Computed values

Crystal & System & Theory & Remark & ¹⁷O quadrupolar coupling constant C_Q [MHz] \\
\hline
amorphous In-Ga-Zn-O (In:Ga:Zn = 10:1:1) & O atom (bonded to 3 In and 1 Zn; 2.46 Å from the defect) at an O vacancy (charge +2; the missing O was bonded to 3 In and 1 Zn; nearest metals In at 2.0 Å, Zn at 2.2 Å, In at 2.2 Å, In at 2.9 Å and Zn at 3.1 Å) & LAK on r2SCAN geometries & such values missed their lab check; a learned potential made the glass; includes a lasting rearrangement of the glass & 3.19 \\